Calculated properties

When Sc12Ni6Zn (space group Im-3) is calculated with r²SCAN, the magnetization is 0.083 T and the Fermi-level spin polarization is -27 %.
When SrB2Br8 (space group C2/c) is calculated with r2SCAN+rVV10, the splitting of the top two valence bands is 0.00 eV.
We ran r²SCAN on Tl<sub>2</sub>FePuO<sub>8</sub> (space group P-1) and found that its electron effective mass is 0.53 m_0.
When BaNiAl<sub>4</sub> (space group Pmma) is calculated with r²SCAN (remark: metallic, and in good metals electrons carry most of the heat), the B/G ratio is 1.30, the longitudinal sound velocity v<sub>L</sub> is 5.31 km s⁻¹, the transverse sound velocity is 3.28 km s⁻¹, the average sound velocity is 3.61 km s⁻¹, the Θ<sub>D</sub> is 391 K and the κ<sub>L</sub>,min is 0.87 W/mK.
We ran r²SCAN on HfRhAl<sub>5</sub> (space group P4/mmm) and found that its plasma frequency is 5.41 eV, its r.m.s. Fermi speed is 8.19 ×10⁵ m/s, its ρλ is 14.2 ×10⁻¹⁶ Ω m², its minimum plasma energy ħω_p is 4.20 eV, its largest principal plasma frequency is 5.92 eV and its ρ × λ (best axis) is 11.9 ×10⁻¹⁶ Ω m².
When SrAgSF (space group P4/nmm) is calculated with HSE06, the calculated smallest direct gap is 2.32 eV and the calculated SOC-corrected band gap is 2.31 eV.
When Ag3Zn2F8 (space group C2/m) is calculated with r²SCAN, the ΔE<sub>f</sub> is -1.77 eV/atom.
We ran r²SCAN on ScMoAl (space group Amm2) and found that its average QTAIM charge of Sc is 1.47 e, its average QTAIM charge of Mo is -1.51 e and its average QTAIM charge of Al is 0.04 e.
When La<sub>4</sub>Pd<sub>12</sub>As (space group Im-3m) is calculated with r²SCAN, the average QTAIM charge of La is 1.55 e, the average QTAIM charge of Pd is -0.50 e and the average QTAIM charge of As is -0.24 e.
When FrAuH<sub>3</sub> (space group I4/mmm) is calculated with r²SCAN, the electron DOS effective mass is 1.9 m_0, the electron effective density of states (Nc) at 300 K is 6.6e+19 cm^-3, the CB1–CB2 separation is 0.98 eV, the effective mass of holes is 0.85 m_0, the valence-band density-of-states effective mass is 3.2 m_0 and the valence band effective density of states N<sub>v</sub> at 300 K is 1.4e+20 cm^-3.
When tetragonal ZrFePt₂ (space group P4/mmm) is calculated with r²SCAN, the nearest-neighbour Pt–Pt distance is 2.81 Å and the first-neighbor distance r(Zr–Fe) is 2.81 Å.
When SrZn<sub>5</sub> (space group Pnma) is calculated with r²SCAN, the interband imaginary permittivity ε″ at 3 eV is 15 and the interband imaginary permittivity ε″ at 5 eV is 3.6.
When Ba2Pd6AgB (space group R-3m) is calculated with r²SCAN, the Fermi-level DOS projected onto Ba 5d orbitals (per eV per Ba atom) is 0.21, the Fermi-level DOS projected onto Pd 4d orbitals (per eV per Pd atom) is 0.10, the Fermi-level DOS projected onto Ag 4d orbitals (per eV per Ag atom) is 0.041 and the Fermi-level DOS projected onto B 2p orbitals (per eV per B atom) is 0.34.
When BiMn<sub>2</sub>OsO<sub>8</sub> (space group Cmmm) is calculated with r2SCAN+U, the first-neighbor distance r(Os–O) is 1.86 Å, the first-neighbor distance r(Mn–O) is 1.94 Å and the first-neighbor distance r(Bi–O) is 2.09 Å.
When rhombohedral CaNbN₂ (space group R3̄m) is calculated with r²SCAN, the average Bader volume per Ca atom is 11.1 Å³, the average Bader volume per Nb atom is 10.9 Å³ and the average Bader volume per N atom is 13.2 Å³.
When Li4PbMnO6 (space group C2) is calculated with r2SCAN+U, the C<sub>11</sub> is 225 GPa, the C<sub>12</sub> is 74.9 GPa, the C<sub>13</sub> is 36.2 GPa, the C<sub>22</sub> is 182 GPa, the C<sub>23</sub> is 29.8 GPa and the C<sub>33</sub> is 180 GPa.